First-principles data

When the (210) surface of ZrRh3B [Pm-3m] is calculated with r²SCAN, the work function φ is 4.0 eV.